Computed values

As dangling bond (backed by one As, one Ga and one In) with added H near the interface of Al2O3 on As-terminated In0.5Ga0.5As(001), 0.9 Å into the In0.5Ga0.5As from interface 1, the upper As-terminated (001) face of In0.5Ga0.5As against Al2O3 | r2SCAN (remark: one site in one model; this method missed its lab check) | relaxed As-H bond length, charge 0 1.516 angstrom | harmonic As-H stretch wavenumber, charge state 0 2152 cm-1 | As-H stretching-mode wavenumber including anharmonicity, charge state 0 2075 cm-1 | harmonic ω(As-D) at charge state 0 1532 cm-1 | anharmonic As-D stretching frequency, charge state 0 1493 cm-1
an As dangling bond (backed by two Ga and one As) with added H near the interface of Al2O3 on As-terminated GaAs(001), 1.2 Å into the GaAs from interface 2, the lower As-terminated (001) face of GaAs against Al2O3 | r2SCAN (remark: one site in one model; this method missed its lab check) | relaxed As-H bond length, charge 0 1.514 angstrom | harmonic As-H stretch wavenumber, charge state 0 2173 cm-1 | As-H stretching-mode wavenumber including anharmonicity, charge state 0 2108 cm-1 | harmonic ω(As-D) at charge state 0 1547 cm-1 | anharmonic As-D stretching frequency, charge state 0 1514 cm-1